LDA gives PdPtAg$_2$O$_4$ in P2/m a formation energy referenced to the P2/m phases of PdAgO$_2$ and PtAgO$_2$ of 15.78 meV per atom.